DFT results

When NbTi4C4N (R-3m) is calculated with DFT-r2SCAN, the net spin moment is 0.0 μB/atom.

When ZrPdTe4 (Pc) is calculated with DFT-r2SCAN, the net spin moment is 0.0 μB/atom.

When GdIrBeH2 (P63/mmc) is calculated with DFT-r2SCAN (remark: the magnetic order is undecided), the net spin moment is 1.4 μB/atom.

We ran DFT-r2SCAN on Ti6AgCd (Pm-3) and found that its net spin moment is 0.0 μB/atom.

When Pd5Th3 (P-62m) is calculated with DFT-r2SCAN, the net spin moment is 0.0 μB/atom.

We ran r2SCAN+rVV10 on TaHgCuTe4 (I-4) and found that its net spin moment is 0.0 μB/atom.

When Ag2LiCs3Te3 (P3m1) is calculated with DFT-r2SCAN, the net spin moment is 0.0 μB/atom.

We ran DFT-r2SCAN on magnesium hydride (P-3m1) and found that its net spin moment is 0.0 μB/atom.

We ran DFT-r2SCAN on TaZn2N3 (Cmc2_1) and found that its net spin moment is 0.0 μB/atom.

When SmB2C2 (P4/mbm) is calculated with DFT-r2SCAN (remark: 4f moments left out), the net spin moment is 0.0 μB/atom.

When AlGa6Zn (Pm) is calculated with r2SCAN+rVV10, the net spin moment is 0.0 μB/atom.

We ran DFT-r2SCAN on Mg3(PO4)2 (R3) and found that its net spin moment is 0.0 μB/atom.

When WTiO4 (C2/m) is calculated with DFT-PBEsol, the net spin moment is 0.0 μB/atom.

When LiKO (Cmce) is calculated with r2SCAN+rVV10, the net spin moment is 0.0 μB/atom.

We ran DFT-r2SCAN on LiPtCuSi (F-43m) and found that its net spin moment is 0.0 μB/atom.

We ran r2SCAN+rVV10 on CsSnBr2F (P21/c) and found that its net spin moment is 0.0 μB/atom.

We ran r2SCAN+rVV10 on Cs2PdI3Cl3 (R3m) and found that its net spin moment is 0.0 μB/atom.

When W2KO6 (P4/m) is calculated with DFT-r2SCAN (remark: the magnetic order is undecided), the net spin moment is 0.0 μB/atom.

When Ti3Mg2B2O4 (P-6m2) is calculated with DFT-HSE06, the net spin moment is 0.0 μB/atom.

When LiSb2As (P4/mmm) is calculated with r2SCAN+rVV10, the net spin moment is 0.0 μB/atom.

We ran r2SCAN+rVV10 on BiYTe4 (P4/nmm) and found that its net spin moment is 0.0 μB/atom.

We ran r2SCAN+D4 on Sc3AsO6 (I2_13) and found that its net spin moment is 0.0 μB/atom.

We ran r2SCAN+rVV10 on CsNbAs2O8 (C2/m) and found that its net spin moment is 0.0 μB/atom.

When BiNiLa (F-43m) is calculated with r2SCAN+rVV10, the net spin moment is 0.0 μB/atom.